{"formula": "bare Co(0001)", "case": "surface Co atom (bonded to 9 Co, and to 2 C of the adsorbate; 0.1 Å above the adsorbate-free surface's top heavy atom; one of 2 alike) beside intact adsorbed Pt(MeCp)Me3, coverage 1.19 per nm²", "xc": "r²SCAN+rVV10", "remark": "at best metastable, as a reacted form is lower", "length of the shortest cobalt–cobalt bond [Å]": 2.44, "longest Co–Co bond [Å]": 2.51, "min. Co-C bond length (C in adsorbate) [Å]": 2.24, "maximum bond length r_max(Co–C_ads) [Å]": 2.33}